Calculated properties

With optB88-vdW//rev-vdW-DF2, we obtain for the reaction SiF3N(CH3)2* → SiF2N(CH3)2* + F* on Si-terminated C49-TiSi2(021) (axes a < c < b) (remark: the same calculation in rev-vdW-DF2 missed its lab check; DFT didn't follow the whole path) an E_a from the adsorbed reactant of 0.60 eV and an apparent activation barrier, referenced to the gas-phase reactant of -0.03 eV.

With LAK on r2SCAN geometries, we obtain for a Ga atom (neighbours O at 1.84, 1.87 and 1.89 Å; nearest metal Ga at 3.01 Å; 1.67 Å from the defect) with the most spin in its sphere at an O vacancy (charge +1; the missing O was bonded to 3 Ga; nearest metals Ga at 1.7 Å, Ga at 2.1 Å, Ga at 2.4 Å, Ga at 3.2 Å and Ga at 3.4 Å) in non-crystalline Ga2O3 (remark: not checked against measurements; a learned potential made the glass; the isotropic part lacks core polarization; this form is never the stable one in HSE06) a Fermi contact term of the ⁶⁹Ga nucleus of 3787 MHz, a smallest-magnitude principal component of the ⁶⁹Ga HFC tensor of 3706 MHz, a ⁶⁹Ga hyperfine coupling A_yy (intermediate-magnitude principal value) of 3708 MHz and a largest-magnitude principal value of the ⁶⁹Ga hyperfine tensor of 3948 MHz.

Calculations on scission of AlBrCl3* into AlCl3* and Br* on γ-TiAl(110) terminated by Al with harmonic transition-state theory on RPBE//rev-vdW-DF2 yield a log10(k_f/s⁻¹) at 200 °C of 5.2, a log10(k_f/s⁻¹) at 300 °C of 6.5, a log10(k_f/s⁻¹) at 400 °C of 7.4 and a log10 of the reverse rate constant in s⁻¹ at 300 °C, per site at unit coverages of 2.1.

With r2SCAN on r2SCAN+rVV10 geometries, we obtain for a Si atom (bonded to 3 C and N) of intact adsorbed SiMe3(NMe2) on bare CoSi2(111) slab whose topmost trilayer is Si–Co–Si (coverage 0.91 per nm²) a Bader atomic charge q(Si) in the electronic ground state of 2.83 e.

With rev-vdW-DF2, we obtain for an ordered monolayer of the silanetriol C4H12O3Si (O-H* + R-Si(OH)3 → O-Si(OH)2R* + H2O, R = butyl) on β-Si3N4(0001) surface with 6.0 OH/nm² and 6.0 NH/nm² (4 molecules per nm², 2 per cell) (remark: this kind of calculation missed its lab check; the silanes aren't cross-linked) a monolayer thickness (top atom of the uncoated surface to top atom of the molecules, excluding H) of 6.7 angstrom.

Calculations on La,Mo:HfO2, orthorhombic Pbcn, 6.25% La + 3.12% Mo on cation sites (stress-free, one quasi-random Hf29La2MoO64 cell) with r2SCAN+rVV10 (remark: not checked against measurements) yield a ΔE vs. Pca2_1 of 53.3 meV per formula unit.

Calculations on the gas-phase dissociative ionization e⁻ + SbCl2(NMe2) → SbCl2⁺ + NMe2 + 2 e⁻ with B2GP-PLYP-D3(BJ)//ωB97X-D3(BJ) (remark: not checked against measurements) yield a 0 K thermochemical threshold energy of 10.72 eV.

Calculations on the gas-phase dissociative electron attachment e⁻ + LaH(OMe)2 → La(OMe)2 + H⁻ with B2GP-PLYP-D3(BJ)//ωB97X-D3(BJ) (remark: not checked against measurements) yield a 0 K thermochemical threshold energy of 2.14 eV.

Calculations on an O atom (bonded to 4 In; 2.49 Å from the defect) at interstitial H (charge -1; as H on metal; nearest metals In at 1.8 Å, In at 1.9 Å, Ga at 3.1 Å, In at 3.2 Å and In at 3.4 Å) in amorphous ternary oxide containing indium and gallium in a mole ratio of 3 to 1 with r²SCAN (remark: not checked against measurements; a learned potential made the glass; usually not the lowest form at this charge; includes a lasting rearrangement of the glass; without the cell's charged background, about 0.2 eV higher per unit of positive charge; with the core hole its sign may differ) yield an O 1s binding energy shift without final-state effects, relative to the O average in the defect-free film of 0.28 eV and a ΔE_B(O 1s, initial state) with respect to the same site in the defect-free cell of 0.09 eV.

With PBE0-D3(BJ)//ωB97X-D3(BJ), we obtain for the gas-phase ion-pair formation e⁻ + n-C3F7OCF=CF2 → CF2OCFCF2⁺ + C2F5⁻ + e⁻ (parent molecule: perfluoro(propyl vinyl ether)) (remark: not checked against measurements) a 0 K thermochemical threshold energy of 9.93 eV.

Calculations on a Ga atom (bonded to 4 O; 2.79 Å from the defect) at interstitial H (charge +1; as a hydroxyl; nearest metals Ga at 2.3 Å, Zn at 2.5 Å, In at 2.6 Å, Ga at 2.8 Å and Zn at 3.4 Å) in low-density amorphous InGaZnO4 (5.24 g/cm³) with LAK on r2SCAN geometries (remark: such values missed their lab check; a learned potential made the glass; includes a lasting rearrangement of the glass) yield a ⁷¹Ga quadrupolar coupling constant C_Q of -13.8 MHz.

Calculations on Ta(HI)(NH)I adsorbed on N-terminated ε-TaN(10-11) with rev-vdW-DF2 yield an adsorbate net charge from Bader charge analysis of -0.52 e, a work function change upon adsorption at one adsorbate per 1.12 nm² of -0.38 eV and a highest harmonic vibrational frequency of the adsorbate of 3313 cm⁻¹.

With rev-vdW-DF2//r2SCAN+rVV10, we obtain for H2S on an initially clean (100) surface of MgO (coverage 0.71 per nm², intact) (remark: not checked against measurements; at best metastable, as a reacted form is lower in r2SCAN+rVV10) a binding energy to the surface (negative if bound) of -0.31 eV.

Calculations on the gas-phase ligand exchange MoOCl3 + BH3 → MoH(O)Cl2 + BH2Cl with transition-state theory with Eckart tunneling on ωB97M-V//ωB97X-D3(BJ) (remark: not checked against measurements; in ωB97M-V at 300 °C it's limited by collisions, so only an upper bound; overstated, as the saddle lies below the reactants) yield a log10 k at 100 °C (high-pressure limit, k in cm³ molecule⁻¹ s⁻¹) of -9.2, a log10 k at 200 °C (high-pressure limit, k in cm³ molecule⁻¹ s⁻¹) of -9.2, a log10 k at 300 °C (high-pressure limit, k in cm³ molecule⁻¹ s⁻¹) of -9.4 and a log10 k at 400 °C (high-pressure limit, k in cm³ molecule⁻¹ s⁻¹) of -9.9.

With RPBE//rev-vdW-DF2, we obtain for the reaction CH3CHCH2* → CH2CHCH2* + H* on Co/Si-terminated CoSi(100) precovered with 15.4 Si per nm² (1.17 nm² cell) (remark: not checked against measurements; the surface itself rearranges; the layer rearranges into a higher form than its reference, and a lower one may exist) a ΔE of reaction with adsorbates at infinite separation of 0.19 eV.

With LC-ωPBE-D3(BJ)/SMD//B3LYP-D4, we obtain for H3O⁺-mediated Si–C bond hydrolysis in Si(OH)2F–CH3 (low-k SiCOH cluster model) in aqueous solution (3 further explicit waters, etchant at 1 mol/L, an alternative to the lowest path found, direct path with no adduct) (remark: this method missed its lab check; probably too high, as the hydronium must stay beside the bond) an activation free energy at 25 °C (largest rise from the reactants or any earlier minimum) of 200.2 kJ mol⁻¹.